Calculated properties

When orthorhombic La$_4$Bi$_2$AsS in Imma is calculated with r2SCAN+rVV10, the volume-normalized absorption cross section of a small nanosphere in water (400–700 nm) is 11 μm²/μm³ and the volume-normalized absorption cross section of a small nanosphere in water (700–1350 nm) is 4.8 μm²/μm³.